Simulation summary

With r2SCAN, we obtain for Al₈AuPd₇ (Cm, monoclinic) a mean interatomic distance between gold and its 10 nearest neighbouring atoms of 2.790 Å and a mean interatomic distance between palladium and its 10 nearest neighbouring atoms of 2.757 Å.